## dissociation of adsorbed IrCl into adsorbed Ir and Cl on Ir(111) with 5.8 preadsorbed I atoms per nm², 1.03 nm² surface supercell
r2SCAN+rVV10//rev-vdW-DF2 results
remark: the same calculation in rev-vdW-DF2 missed its lab check on clean surfaces' barriers
activation barrier from the adsorbed reactant: 0.47 eV
reverse activation barrier from the separately adsorbed products: 0.79 eV
energy of the transition state less that on the clean surface, both relative to the gas: -0.27 eV

## reaction Ru(C2H5)Cp(CO)2* → Ru(C2H5)Cp(CO)* + CO* on Ru(0001)
r2SCAN+rVV10//rev-vdW-DF2 results
remark: the same calculation in rev-vdW-DF2 missed its lab check
activation barrier from the adsorbed reactant: 0.14 eV
energy of the transition state relative to the gas-phase reactant: -3.17 eV